DFT results

## tetragonal CuCd₂GaTe₄ (space group I4̄2m)
r²SCAN results
elastic constant C33: 64.19 GPa
elastic constant C44: 25.49 GPa
Poisson's ratio (Hill average): 0.316
longitudinal speed of sound in a polycrystal: 3.499 km/s
transverse speed of sound in a polycrystal: 1.814 km/s
elastic Debye temperature: 192.1 K